Simulation summary

| Crystal | Space group | Method | Remark | Result |
|---|---|---|---|---|
| InGaVF6 | P312 | r2SCAN+U | - | field gradient Vzz (F) 7.65 ×10²¹ V/m²; field gradient's asymmetry (F) 0.83 |
| Rb2Ag2F5 | P4/mmm | r2SCAN | - | volume 18 Å³ per atom |
| PrCdAsO | P4/nmm | r2SCAN | 4f levels left out | energy above hull 0.0 meV/atom; density 6.96 g/cm³ |
| Cs3GaSe3 | P21/c | r2SCAN+rVV10 | - | electron density of states mass 0.32 m_e; effective density of conduction states at 300 K 4.5e+18 per cm³; distance to the next conduction band 0.13 eV; hole mass 6.6 m_e; hole density of states mass 10 m_e; effective density of valence states at 300 K 8.2e+20 per cm³ |